reaction Mo((CH3)3CN)2Cl* + AlH3Cl* → MoH((CH3)3CN)2Cl* + AlH2Cl* on Mo(110) / RPBE//rev-vdW-DF2 (remark: this method puts whole depositions too far uphill; a bond is so stretched that an adsorbate may be little more than its pieces; a ligand is bound by another atom than usual) / reaction energy relative to isolated adsorbed species, without coadsorbate interactions -0.64 eV
the reaction CH3C(C)CHC(C)CH* + O* → CH3C(C)CHC(C)C* + OH* on Ru(0001) / r2SCAN+rVV10//rev-vdW-DF2 (remark: not checked against measurements) / reaction energy relative to isolated adsorbed species, without coadsorbate interactions 0.77 eV